First-principles data

## Pb2AsI (space group Amm2)
DFT (LDA) results
lowest zone-center optical phonon frequency (negative if imaginary): -61.13 cm-1